Calculated properties

We ran HSE06@PBE on KBiZr2O6 (space group Pmm2) and found that its calculated energy band gap is 4.77 eV.

We ran DFT-PBE on BAl2NP2 (space group P3m1) and found that its D_calc is 2.706 g/cm^3, its average nearest-neighbor distance ⟨d_NN⟩ is 1.959 Å, its cell parameter a is 3.395 Å, its unit cell dimension c is 8.650 Å and its avg. 1NN shell distance (B site) is 1.577 Å.

When Cd4ZnS5 (space group Imm2) is calculated with Stillinger-Weber (force field), the Hill-averaged shear modulus G_H is 37.10 GPa and the Young's modulus (Voigt–Reuss–Hill average) is 93.05 GPa.

We ran DFT-PBEsol on a sheet of MnPS3 (remark: not the ground state) and found that its work function Φ is 5.03 eV.